Computed values

With r²SCAN+rVV10, we obtain for monoclinic Sc₂GeTe₄ (C2/m) a theoretical density of 5.46 g/cm³, an energy relative to the most stable decomposition products of 47 meV/atom and an energy of cohesion of 4.22 eV/atom. With r²SCAN+rVV10, we obtain for orthorhombic CaPb₃Se₄ (calcium lead selenide) (Cmmm) a theoretical density of 7.17 g/cm³, an energy relative to the most stable decomposition products of 15 meV/atom and an energy of cohesion of 3.86 eV/atom.